Computed values

[DFT (PBE)] Pb3Nb2O8 (lead niobium oxide) (C2): theoretical E_gap = 3.02 eV [observed: Pb3Nb2O8 (phase not stated): band gap 2.72 eV]
[DFT (PBE)] Ni9Ga3C (nickel gallium carbide) (P4/mmm), -0.75% biaxial strain in the (001) plane: theoretical E_gap = 0.00 eV